AgBiSr [P63/mmc], [11-20], [0001] shear strain component = +3.38%
functional: DFT (LDA)
energy relative to the unstrained cell: 2.662 meV/atom
shear stress: 0.896 GPa